{"compound": "reaction Ru(CH2CHCH2)2(cod)* + O* → Ru(CH2CHCH2)2* + cyclo[CH(O)CH2CH2CHCHCH2CH2CH]* on Ru(0001)", "system": "cod: 1,5-cyclooctadiene", "method": "optB88-vdW//rev-vdW-DF2", "remark": "this method puts whole depositions too far uphill", "ΔrE for separately adsorbed species [eV]": -1.12}